Task: estimate the BLYP+D3(BJ) result for the $\mathrm{Pb_{Sb}}$ defect in AuLaSb in P6$_3$/mmc (on 1 of 12 sublattice sites).
Answer: calculated gap between filled and empty levels 0.000 eV

Task: estimate the PBEsol result for the $\mathrm{Li_{Ge}}$ defect in GeO$_8$Zr$_3$ in I$\bar{4}$2m (on 1 of 4 sublattice sites).
Answer: substitution energy 6.74 eV

Q: What does LDA give for ordered Ni$_2$AlSi$_{2.5}$Ge$_{0.5}$ in P1?
A: The density of states within about 0.4 eV of the Fermi level is 0.218 states/eV per atom.

Q: What does SevenNet-0 (machine-learned potential) give for AsBi$_3$F$_4$Sr$_4$Zn$_4$ in I4mm?
A: The bulk modulus is 46 GPa.

Q: What does MS0 give for a (0001) film of CrAl3 (about 9 Å thick, with Zn for the outermost Al)?
A: The work function is 4.37 eV.

Q: What does HSE06 give for Na3LaCl6 in R-3?
A: The volume is 28.9 Å³ per atom.

Q: What does PBEsol give for the (001) facet of GeMgSr in Pnma (8.5 Å thick)?
A: The work function is 2.44 eV.

Q: What does HSE06+D3(BJ) give for a sheet of Li2ThBr6 in P-31m (2 layers)?
A: The ionization potential is 8.28 eV.

Q: What does r2SCAN+D3(BJ) give for the (10$\bar{1}$1) facet of Ag$_4$In in R$\bar{3}$m (5.1 Å thick)?
A: The calculated band gap is 0.00 eV.

Q: What does r2SCAN+D3(BJ) give for BaCdPdRh in Pmn2$_1$ (remark: doubtful: it includes the strain energy of another functional's geometry)?
A: The energy of mixing from BaPd2Cd and BaRh2Cd in the Pmmn structure is 37.35 meV/atom.

Q: What does LDA give for the (100) facet of AuGe$_2$Zr$_2$ in P4/mbm (10.2 Å thick)?
A: The density of states within about 0.2 eV of the Fermi level is 0.696 states/eV per atom.

Task: estimate the rSCAN result for W substituting for Ta in Na2LiTaS4 in P-42m (1 in 4).
Answer: net spin moment of the cell 1 μB and largest spin moment on one atom 0.639 μB

Task: estimate the r2SCAN result for Ti substituting for Ca (11-fold site) in Ca2AuGe2 in C2/m (1 in 12).
Answer: density of states within about 0.4 eV of the Fermi level 0.294 states/eV per atom

Task: estimate the LAK result for the $\mathrm{Ag_{Pd}}$ defect in Al$_3$BaPd$_2$ in Cmcm (on 1 of 8 sublattice sites) (remark: doubtful: it includes the strain energy of another functional's geometry).
Answer: substitution energy 1.54 eV

Q: What does HSE06 give for the (110) facet of LiRuSiTa in F$\bar{4}$3m (10.6 Å thick)?
A: The calculated band gap is 0.00 eV.

Task: estimate the r2SCAN+rVV10 result for the neutral $\mathrm{Mg_{Zr}}$ defect (next to 1 Mg, 12 Ni and 3 Zr) in MgNi$_8$Zr$_3$ in Cm (supercell size: 36 atoms, reference: pure elements).
Answer: defect formation energy 0.83 eV